First-principles data

## cubic ScMnFe₄ (space group F4̄3m, #216)
r2SCAN meta-GGA results
orbital-resolved DOS at EF for Sc 3d (eV⁻¹ per Sc atom): 1.28
orbital-resolved DOS at EF for Mn 3d (eV⁻¹ per Mn atom): 1.42
orbital-resolved DOS at EF for Fe 3d (eV⁻¹ per Fe atom): 0.93